DFT results

N substituting for O near the a-HfO2/a-InGa3Zn2O8 interface, a-HfO2 side, 1.9 Å from interface 1, local coordination 3 Hf + 1 Zn
functional: HSE06
remark: one site in one model; includes a wider rearrangement of the stack; not converged with the cell's size; this method missed its lab check
(+5/+4) charge transition level above the VBM of amorphous InGa3Zn2O8: 1.96 eV
trap depth below the conduction band of amorphous InGa3Zn2O8, +5/+4 transition: 0.90 eV
(+5/+4) charge transition level above the VBM of amorphous HfO2: 1.41 eV
trap depth below the conduction band of amorphous HfO2, +5/+4 transition: 4.15 eV
(+4/-1) charge transition level above the VBM of amorphous InGa3Zn2O8: 2.79 eV
trap depth below the conduction band of amorphous InGa3Zn2O8, +4/-1 transition: 0.07 eV

nitrogen interstitial near the heterointerface of an amorphous Al2O3 film on amorphous InGa3Zn2O8, 0.7 Å into the amorphous InGa3Zn2O8 from interface 2, bonded to 1 In + 2 O at charge +3, bonded to 1 Ga + 1 O + 2 Zn at charge -1
functional: TASK
remark: one site in one model; the glass itself may hold the carrier; includes a wider rearrangement of the stack; not converged with the cell's size; the same calculation in HSE06 missed its lab check
(+3/+2) charge transition level above the VBM of amorphous InGa3Zn2O8: 0.60 eV